bare Cu(111) surface relative to amorphous SiO₂ with 4.1 OH nm⁻², initial uptake of TaCl5 after the inhibitor butanethiol (100 Pa; a layer with a one-molecule gap in each cell wherever it stays), 10 Pa precursor partial pressure by transition-state theory on r2SCAN+rVV10 (no better than guessing on published processes) (remark: this method missed its lab check on sticking probabilities; first steps on ideal surfaces, not a film's selectivity; one patch of a glass that a learned potential made; the limits are for a further step that takes 1 s or no time; the slab has a lower form; this approach missed its lab check on selectivity) => lower estimate of log10 of the relative uptake rate, Cu(111) vs. SiO₂, at T = 250 °C -19.2, upper end of the range of log10(rate on Cu(111) / rate on SiO₂) for uptake at 250 °C -6.9